Calculated properties

reaction Ru(Me-amd)2(CO)* → Ru(Me-amd)(CO)* + Me-amd* on Ru(0001), Me-amd: N,N'-dimethylacetamidinate
functional: rev-vdW-DF2
remark: this method puts whole depositions too far uphill
reaction energy for separately adsorbed reactants and products: -0.29 eV

pristine Si(100) with tilted dimers in a p(2×2) arrangement, reaction PCl3 → PCl* + Cl* + Cl*, cell footprint 1.18 nm²
functional: rev-vdW-DF2//r2SCAN+rVV10
remark: not checked against measurements
ΔE<sub>rxn</sub> (separated reactants → adsorbed products): -3.54 eV

C<sub>2</sub>H<sub>2</sub>(ad) → CHC(ad) + H(ad) on Al/Ni-terminated NiAl(110) precovered with 12.8 × 10¹⁴ Al atoms/cm², 0.94 nm² of surface per periodic cell
functional: RPBE//rev-vdW-DF2
remark: not checked against measurements; an adsorbed state may be short-lived
reaction energy for separately adsorbed reactants and products: 0.99 eV

the reaction Al(C2H5)2Cl* → Al(C2H5)2* + Cl* on Al-terminated θ-CuAl2(001)
functional: rev-vdW-DF2
remark: this method puts whole depositions too far uphill
reaction energy for separately adsorbed reactants and products: 0.31 eV

clean (110) facet of W, reaction W(CO)6 → W(CO)5* + CO*, cell footprint 1.13 nm²
functional: rev-vdW-DF2//r2SCAN+rVV10
remark: not checked against measurements; other bonds change too
energy of the adsorbed products relative to the separated reactants, with surface annealing: -5.34 eV

CH<sub>3</sub>NHCH<sub>2</sub>* dissociation to CH<sub>3</sub>NHCH* + H* at the (111) surface of copper
functional: optB88-vdW//rev-vdW-DF2
remark: not checked against measurements
reaction energy for separately adsorbed reactants and products: 0.51 eV

methylated silica glass (SiCOH) with three Si atoms for every two methyl groups (simulation cell Si<sub>27</sub>C<sub>18</sub>O<sub>45</sub>H<sub>54</sub>), reaction Si-CH3 + CH3OH → Si-OCH3 + CH4 of one molecule with one Si-CH3 bond, for one representative 1.83 Å Si–C bond, attacked Si coordinated by 3 O and 1 C, leaving C by 3 H and 1 Si, at 109°, 111° and 112° to the breaking bond
functional: rev-vdW-DF2 on r2SCAN+rVV10 geometries
remark: the same calculation in r2SCAN+rVV10 missed its lab check on reaction energies; the glass is a bond-switching model
overall reaction energy from the separated molecule and glass to the reacted glass and gaseous by-product (negative if exothermic): -1.23 eV

SiClN(C(CH<sub>3</sub>)(NCH<sub>3</sub>))(CH<sub>3</sub>)* → Me-amd* + SiCl* on the Si-terminated CoSi<sub>2</sub>(111) surface, Me-amd: N,N'-dimethylacetamidinate
functional: rev-vdW-DF2
remark: not checked against measurements
reaction energy for separately adsorbed reactants and products: 0.21 eV

α-cristobalite SiO<sub>2</sub>(101) terminated by 4.9 non-geminal single silanol groups per nm², reaction Ge-O-H* + Hf(NMe2)4 → Ge-O-Hf(NMe2)3* + HNMe2 (next cycle's ligand exchange; following O-H* + GeCl4 → O-GeCl3* + HCl and then O-GeCl3* + H2O → O-GeCl2(OH)* + HCl and then O-GeCl2(OH)* + H2O → O-GeCl(OH)2* + HCl and then O-GeCl(OH)2* + H2O → O-Ge(OH)3* + HCl; the grafted Ge is bonded to one O of the surface), cell cross-section 1.63 nm² parallel to the surface
functional: HSE06-D3(BJ)//r2SCAN+rVV10
remark: not checked against measurements; other bonds change too
net reaction energy including product desorption, from separated reactants to separated products: -1.26 eV

reaction Co(iPr-amd)2* + H* → Co(iPr-amd)* + HiPr-amd* on Co(0001), HiPr-amd: N,N'-diisopropylacetamidine, iPr-amd: N,N'-diisopropylacetamidinate
functional: r2SCAN+rVV10//rev-vdW-DF2
remark: this method puts whole depositions too far uphill
reaction energy for separately adsorbed reactants and products: 0.05 eV

GaN(10-10) clean surface, reaction Be (adatom) + Ga (top layer) → Be (top layer) + Ga (adatom) (an adatom's exchange into the top layer), cell cross-section 1.32 nm² parallel to the surface
functional: r2SCAN+rVV10
remark: not checked against measurements
reaction energy ΔE: -1.86 eV

hydrogenated amorphous SiCN with 39 atomic percent hydrogen (simulated as Si<sub>36</sub>N<sub>22</sub>C<sub>28</sub>H<sub>54</sub>), reaction Si-N + H2 → Si-H + H-N of one molecule with one Si-N bond, avg. over 3 typical bond sites
functional: r2SCAN on r2SCAN+rVV10 geometries
remark: the same calculation in r2SCAN+rVV10 missed its lab check on reaction energies; the glass is a bond-switching model
ΔE<sub>r</sub> with respect to the isolated gas molecule and the empty glass host (exothermic if < 0): 1.21 eV